Simulation summary

formula	case	theory	remark	energy above the average of the two neighbouring charge states (positive values indicate a form that is never stable) [eV]
amorphous InGaZnO4 (cooled at 270 K/ps)	O vacancy holding one H (charge 0; as H on metal; the missing O was bonded to 2 In and 1 Ga; nearest metals In at 2.0 Å, Zn at 2.2 Å, Zn at 2.6 Å, Zn at 2.7 Å and Ga at 2.9 Å)	hybrid DFT (HSE06)	not checked against measurements; a learned potential made the glass; it may ionize in a larger cell	-0.04